Task: estimate the DFT-r2SCAN result for SrYPd2Bi3 in Pm.
Answer: density 8.85 g/cc, energy relative to competing phases 20 meV atom⁻¹, atomisation energy per atom 3.81 eV per atom and density of states at the Fermi level 0.29 per eV per atom

Task: estimate the r²SCAN+U result for NaYVO4 in P-421m.
Answer: density 4.45 g/cc and energy relative to competing phases 24 meV atom⁻¹

Q: What does DFT-r2SCAN give for YAlB4 in Pbam?
A: The density is 4.32 g/cc, the energy relative to competing phases is 13 meV atom⁻¹, the atomisation energy per atom is 5.95 eV per atom and the density of states at the Fermi level is 0.12 per eV per atom.

Task: estimate the r²SCAN+rVV10 result for ScMn<sub>3</sub>P<sub>3</sub> in P-31m.
Answer: density 3.97 g/cc, energy relative to competing phases 102 meV atom⁻¹ and atomisation energy per atom 4.41 eV per atom

Q: What does r²SCAN+rVV10 give for SnGe<sub>2</sub>Sb in P6<sub>3</sub>/mmc?
A: The density is 6.78 g/cc, the energy relative to competing phases is 242 meV atom⁻¹, the atomisation energy per atom is 3.36 eV per atom and the density of states at the Fermi level is 0.39 per eV per atom.

Task: estimate the r²SCAN+rVV10 result for NiSe in P4/nmm.
Answer: density 6.43 g/cc, atomisation energy per atom 4.07 eV per atom and density of states at the Fermi level 0.571 per eV per atom
In experiments on NiSe (mäkinenite (γ), R3m), the density is 7.22 g/cm³ (calculated from X-ray cell). In experiments on NiSe (phase not stated), the cohesive energy is 728 kJ/mol (heats of formation).

Task: estimate the DFT-r2SCAN result for BaPdSc<sub>2</sub>O<sub>6</sub> in Pnma.
Answer: density 5.34 g/cc, energy relative to competing phases 97 meV atom⁻¹ and atomisation energy per atom 5.79 eV per atom

Task: estimate the r²SCAN+rVV10 result for La<sub>2</sub>CoSb<sub>3</sub> in P4/nmm.
Answer: density 6.99 g/cc, energy relative to competing phases 80 meV atom⁻¹, atomisation energy per atom 4.61 eV per atom and density of states at the Fermi level 0.38 per eV per atom

Q: What does DFT-r2SCAN give for FeHf<sub>2</sub>ZrN<sub>5</sub> in P1?
A: The density is 8.67 g/cc, the energy relative to competing phases is 69 meV atom⁻¹ and the atomisation energy per atom is 6.63 eV per atom.

Task: estimate the DFT-r2SCAN result for Co3NiPt5 in Cmcm.
Answer: density 16.49 g/cc, energy relative to competing phases -2 meV atom⁻¹, atomisation energy per atom 5.40 eV per atom and density of states at the Fermi level 0.67 per eV per atom

Q: What does r²SCAN+rVV10 give for Fe4CoNiPd2Al8 in P4/mmm?
A: The density is 6.41 g/cc, the energy relative to competing phases is 31 meV atom⁻¹, the atomisation energy per atom is 4.75 eV per atom and the density of states at the Fermi level is 0.24 per eV per atom.

Task: estimate the r²SCAN+rVV10 result for Cu4SnTe4 in I4/mmm.
Answer: density 7.66 g/cc, energy relative to competing phases 124 meV atom⁻¹, atomisation energy per atom 3.35 eV per atom and density of states at the Fermi level 0.51 per eV per atom

Task: estimate the r²SCAN+rVV10 result for YPSe<sub>3</sub> in P2<sub>1</sub>.
Answer: density 4.63 g/cc, energy relative to competing phases 24 meV atom⁻¹ and atomisation energy per atom 4.33 eV per atom

Q: What does DFT-r2SCAN give for B₃CuNb₅ in Pmmn?
A: The density is 7.98 g/cc, the energy relative to competing phases is 52 meV atom⁻¹, the atomisation energy per atom is 6.61 eV per atom and the density of states at the Fermi level is 0.46 per eV per atom.

Q: What does r²SCAN+U give for Ni<sub>2</sub>MoO<sub>6</sub> in P4<sub>2</sub>/mnm?
A: The density is 5.71 g/cc and the energy relative to competing phases is 134 meV atom⁻¹.

Task: estimate the r²SCAN+rVV10 result for InSb in P4<sub>2</sub>/mnm (without spin polarization).
Answer: density 5.36 g/cc and atomisation energy per atom 2.84 eV per atom
When InSb (F-43m) is measured, the density is 5.775 g/cm³ (298 K) and the cohesive energy is 2.78 eV per atom (enthalpy of atomisation).

Q: What does r²SCAN+rVV10 give for K<sub>3</sub>Mn<sub>5</sub>Al<sub>2</sub>TiO<sub>16</sub> in P1?
A: The density is 3.47 g/cc, the energy relative to competing phases is 36 meV atom⁻¹ and the atomisation energy per atom is 5.37 eV per atom.

Q: What does DFT-r2SCAN give for CoIr in P63/mmc?
A: The density is 16.13 g/cc, the energy relative to competing phases is 27 meV atom⁻¹, the atomisation energy per atom is 5.90 eV per atom and the density of states at the Fermi level is 0.84 per eV per atom.

Task: estimate the DFT-r2SCAN result for YReFe in Imma.
Answer: density 10.29 g/cc, atomisation energy per atom 5.50 eV per atom and density of states at the Fermi level 0.748 per eV per atom

Q: What does DFT-r2SCAN give for Mn11Pd21 in P4/mmm?
A: The density is 9.92 g/cc, the energy relative to competing phases is 22 meV atom⁻¹, the atomisation energy per atom is 4.24 eV per atom and the density of states at the Fermi level is 0.45 per eV per atom.

Q: What does r²SCAN+rVV10 give for Ag<sub>2</sub>ScCl<sub>7</sub> in P-1?
A: The density is 3.45 g/cc, the energy relative to competing phases is 13 meV atom⁻¹ and the atomisation energy per atom is 3.31 eV per atom.

Task: estimate the r²SCAN+rVV10 result for AuWSe<sub>3</sub> in P-1.
Answer: density 8.96 g/cc, energy relative to competing phases 41 meV atom⁻¹, atomisation energy per atom 4.43 eV per atom and density of states at the Fermi level 0.03 per eV per atom

Q: What does DFT-r2SCAN give for La2IrGe2 in I41/amd?
A: The density is 8.34 g/cc, the atomisation energy per atom is 5.46 eV per atom and the density of states at the Fermi level is 0.838 per eV per atom.

Task: estimate the r²SCAN+rVV10 result for BiCrBPTe<sub>6</sub> in R3.
Answer: density 6.12 g/cc, energy relative to competing phases 95 meV atom⁻¹ and atomisation energy per atom 3.30 eV per atom

Task: estimate the r²SCAN+rVV10 result for Si<sub>3</sub>As<sub>2</sub>Se<sub>3</sub> in Cmc2<sub>1</sub>.
Answer: density 4.16 g/cc, energy relative to competing phases 54 meV atom⁻¹ and atomisation energy per atom 3.86 eV per atom

Task: estimate the r²SCAN+rVV10 result for Ti<sub>2</sub>Se<sub>5</sub> in P1.
Answer: density 4.92 g/cc, energy relative to competing phases 15 meV atom⁻¹, atomisation energy per atom 4.44 eV per atom and density of states at the Fermi level 0.10 per eV per atom

Q: What does DFT-r2SCAN give for RaZrF<sub>6</sub> in Fm-3m?
A: The density is 3.45 g/cc, the energy relative to competing phases is 93 meV atom⁻¹ and the atomisation energy per atom is 5.61 eV per atom.

Q: What does DFT-r2SCAN give for MgInN in R-3m?
A: The density is 4.70 g/cc, the energy relative to competing phases is 293 meV atom⁻¹ and the atomisation energy per atom is 3.21 eV per atom.

Task: estimate the DFT-r2SCAN result for MgRu<sub>5</sub> in Pbcm (without spin polarization).
Answer: density 9.77 g/cc, atomisation energy per atom 5.44 eV per atom and density of states at the Fermi level 0.778 per eV per atom

Q: What does r²SCAN+rVV10 give for TeF<sub>4</sub> in C222<sub>1</sub> (without spin polarization)?
A: The density is 4.62 g/cc and the atomisation energy per atom is 3.46 eV per atom.
In experiments on TeF4 (orthorhombic, P212121), the density is 4.22 g/cm³ (single crystal, pycnometry).

Q: What does r²SCAN+rVV10 give for LaGa<sub>2</sub>P<sub>3</sub> in Amm2?
A: The density is 4.59 g/cc, the energy relative to competing phases is 166 meV atom⁻¹ and the atomisation energy per atom is 4.27 eV per atom.

Task: estimate the r²SCAN+rVV10 result for CaY2S4 in P2/m.
Answer: density 3.28 g/cc, energy relative to competing phases 38 meV atom⁻¹ and atomisation energy per atom 5.72 eV per atom
In the lab, CaY2S4 (Yb3S4 type, Pnma) shows a density of 3.48 g/cm³ (low-temperature modification, X-ray).